Calculated properties

We ran r2SCAN meta-GGA on the (210) surface of HfMoSi [Pnma] and found that its NH₃ adsorption energy ΔE_ads in the molecular state from r2SCAN is -1.25 eV. When the (3 3 1) surface plane of TaW [Fd3̄m, No. 227] is calculated with r2SCAN meta-GGA, the γ_surf is 3.3 J m-2.